Calculated properties

Formula  Space group  System  Theory  Remark  Result
GeO₇Sc₂Si  Cm, #8  biaxially strained by +1.6% in the (001) plane  LDA  doubtful: it includes the strain energy of another functional's geometry  energy relative to the unstrained cell 7.222 meV/atom
Sb2Te3  R-3m  +0.5% biaxial strain in the (0001) plane  PET-MAD-S 1.6+D3(BJ) (machine-learned potential)  -  energy relative to the unstrained cell 0.301 meV/atom; mean in-plane stress, positive in tension 0.286 GPa
BaHg2Si2Se7  Pc  +1% biaxial strain in the (001) plane  PET-MAD-S 1.6 (machine-learned potential)  -  energy relative to the unstrained cell 0.566 meV/atom; mean in-plane stress, positive in tension 0.300 GPa
Al₅Cu₂Ni₃  P4/mmm, #123  uniaxially strained by -1.5% along [110]  PET-OMat-S (machine-learned potential)  -  energy relative to the unstrained cell 1.320 meV/atom; uniaxial stress, positive in tension -2.252 GPa
rutile-type silica  -  uniaxially strained by -2.4% along [110]  PBEsol  -  energy relative to the unstrained cell 9.020 meV/atom; uniaxial stress, positive in tension -15.21 GPa
GaS  -  sheet, +1% uniaxial strain in its plane, at right angles to a shortest lattice vector, other dimensions held  RPBE  -  energy relative to the unstrained cell 0.668 meV/atom; uniaxial stress, positive in tension 0.699 N/m
ordered Sc₀.₅In₀.₅N  Cm, #8  uniaxially strained by -2.4% along [100]  PET-OMAD-S (machine-learned potential)  -  energy relative to the unstrained cell 5.229 meV/atom; uniaxial stress, positive in tension -6.056 GPa
N₂TaV  P6̄, #174  uniaxially strained by -0.75% along [11̄00]  r²SCAN  -  energy relative to the unstrained cell 0.827 meV/atom; uniaxial stress, positive in tension -3.178 GPa
titanium orthosilicate  P6̄m2, #187  uniaxially strained by +0.5% along [112̄0]  LDA  -  energy relative to the unstrained cell 0.120 meV/atom; uniaxial stress, positive in tension 0.381 GPa
GeO₈Ti₃  Cm, #8  biaxially strained by -3% in the (100) plane  PET-OMat-S+D3(BJ) (machine-learned potential)  -  energy relative to the unstrained cell 17.27 meV/atom; mean in-plane stress, positive in tension -7.962 GPa
ordered SnS₀.₅Se₀.₅  Pmn2₁, #31  biaxially strained by -2% in the (010) plane  LDA  -  energy relative to the unstrained cell 6.206 meV/atom; mean in-plane stress, positive in tension -2.134 GPa
ordered Ga₀.₅Al₀.₅As  P3m1, #156  biaxially strained by +3% in the (0001) plane  PET-OMat-S (machine-learned potential)  -  energy relative to the unstrained cell 18.54 meV/atom; mean in-plane stress, positive in tension 3.970 GPa
K3TaNb2O9  Cmmm  +0.8% biaxial strain in the (001) plane  PBEsol  -  energy relative to the unstrained cell 2.143 meV/atom; mean in-plane stress, positive in tension 3.663 GPa
Ag2Ga2SeS3  P1  +2.4% biaxial strain in the (001) plane, other dimensions held  PBEsol  -  energy relative to the unstrained cell 8.295 meV/atom; mean in-plane stress, positive in tension 2.697 GPa
gamma-N₃Nb₄  -  biaxially strained by +3% in the (100) plane  PET-OMat-S (machine-learned potential)  -  energy relative to the unstrained cell 36.58 meV/atom; mean in-plane stress, positive in tension 14.53 GPa
sodium lanthanum titanate  I4̄2m, #121  biaxially strained by +2.4% in the (001) plane  MS2  -  energy relative to the unstrained cell 13.28 meV/atom; mean in-plane stress, positive in tension 7.582 GPa